Ta<sub>2</sub>NiSe<sub>7</sub> (C2/m), after r2SCAN structural relaxation, unit cell with b < a < c
functional: r2SCAN + spin-orbit coupling
remark: without dispersion, so weakly bound layers or chains may lie too far apart; its Fermi surface is small, so slight doping could change this greatly
product ρλ of resistivity and mean free path (constant mean free path, from the conductivity's mean over directions): 160 ×10⁻¹⁶ Ω m²

CaAg<sub>2</sub> (Imma)
functional: DFT (PBEsol)
remark: not checked against measurements
product ρλ of resistivity and mean free path (constant mean free path, along a): 11.9 ×10⁻¹⁶ Ω m²
product ρλ of resistivity and mean free path (constant mean free path, along b): 18.8 ×10⁻¹⁶ Ω m²
product ρλ of resistivity and mean free path (constant mean free path, along c): 15.8 ×10⁻¹⁶ Ω m²
product ρλ of resistivity and mean free path (constant mean free path, averaged over directions): 15.0 ×10⁻¹⁶ Ω m²